{"compound": "ThNiSn", "space_group": "F-43m", "system": "Sn 3d core level, reference: white tin, in space group 141", "method": "DFT-r2SCAN", "electron binding energy with the valence band edge Ev taken as zero [eV]": 484.14, "ΔBE [eV]": -0.76, "initial-state core-level shift [eV]": -1.01, "final-state relaxation component of ΔBE [eV]": 0.26}
{"compound": "tetragonal CaWO4", "system": "W 4f7/2 core level", "method": "DFT-HSE06", "electron binding energy with the valence band edge Ev taken as zero [eV]": 32.07}
{"compound": "c-In2O3", "system": "O 1s core level", "method": "DFT-HSE06", "electron binding energy with the valence band edge Ev taken as zero [eV]": 526.40}
{"compound": "pyrite-type MgTe2", "system": "Te 3d core level, reference: NiTe2, in space group 164", "method": "DFT-r2SCAN", "electron binding energy with the valence band edge Ev taken as zero [eV]": 572.48, "ΔBE [eV]": -0.14, "initial-state core-level shift [eV]": -1.10, "final-state relaxation component of ΔBE [eV]": 0.96}
{"compound": "wurtzite-stannite Cu2HgSiS4", "system": "Hg 4f core level, reference: mercury, in space group 166", "method": "DFT-r2SCAN", "electron binding energy with the valence band edge Ev taken as zero [eV]": 100.22, "ΔBE [eV]": 0.32, "initial-state core-level shift [eV]": -0.23, "final-state relaxation component of ΔBE [eV]": 0.55}
{"compound": "MgCdTe2", "space_group": "I-42d", "system": "Cd 3d core level, reference: cadmium, in space group 194", "method": "DFT-r2SCAN", "electron binding energy with the valence band edge Ev taken as zero [eV]": 404.43, "ΔBE [eV]": -0.77, "initial-state core-level shift [eV]": -1.69, "final-state relaxation component of ΔBE [eV]": 0.93}
{"compound": "chalcopyrite CuGaSe2", "space_group": "I-42d, tetragonal", "system": "Se 3d core level, reference: 2H-NbSe2, in space group 194", "method": "DFT-r2SCAN", "electron binding energy with the valence band edge Ev taken as zero [eV]": 54.54, "ΔBE [eV]": 1.44, "initial-state core-level shift [eV]": 0.88, "final-state relaxation component of ΔBE [eV]": 0.55}
{"compound": "orthorhombic Zn2InPN4", "space_group": "Pmn21, orthorhombic", "system": "P 2p core level, reference: CoP, in space group 62", "method": "DFT-r2SCAN", "electron binding energy with the valence band edge Ev taken as zero [eV]": 130.88, "ΔBE [eV]": 1.38, "initial-state core-level shift [eV]": -0.27, "final-state relaxation component of ΔBE [eV]": 1.65}